Within strained cells' levels (r2SCAN, without spin-orbit coupling), GeSbS in #52 (temperature: 600, bands: hse06, carriers: electrons, doping: 19) is found to have an electrons' deformation potential of 2.9 eV.

Within anisotropic Eliashberg theory in r2SCAN, LiPdGe in P63/mmc (spin-orbit: if heavy) is found to have a superconducting temperature by anisotropic Eliashberg theory in r2SCAN, with any correction for spin-orbit coupling of 4.6 K.

LiNiAsO4 in #74 was studied in r2SCAN+U, where its calculated band gap equals 3.44 eV.

Within r²SCAN, Ti2GaN MAX phase is found to have a formation energy of -1.33 eV/atom.

CsBr2Cl in #194 was studied in HSE06+D3, where its magnetic moment equals 0.00 μB/atom.

V4WB2P2 in #64 was studied in PBEsol, where its shear modulus equals 107 GPa and its Young's modulus equals 278 GPa.

Tc4C in R-3m was studied in r²SCAN, where its magnetic moment equals 0.00 μB/atom.

Within an index that was given by hand, As2O2Se in #1 (gap: HSE06, wavelength: 193, period: 100, width: 30, height: 150) (remark: with an index that was given by hand) is found to have a wire-grid extinction ratio at 193 nm of 50.0 dB, a wire-grid transmittance at 193 nm of 27 %, a film's refractive index n at 193 nm of 2.24 and a film's extinction coefficient k at 193 nm of 1.19.

Pd2Te in #62 was studied in r²SCAN, where its formation energy equals -0.31 eV/atom.

Pb2Se11 in #1 (level: amset-hse06, length: 12, thickness: 3, oxide: 0.7, gates: 2, supply: 0.6, off: -8) was studied in DEVSIM on a coarser mesh, from AMSET on HSE06's bands, where its on-current of the ring's n-type transistor equals 819 μA/μm and its on-current of the ring's p-type transistor equals 674 μA/μm.

Ba8HfTi7O24 (1 0 0) in #107 was studied in r²SCAN, where its surface energy equals 1.14 J/m2.

SnSb4As3 in #160 was studied in r²SCAN, where its shear modulus equals 21 GPa and its Young's modulus equals 52 GPa.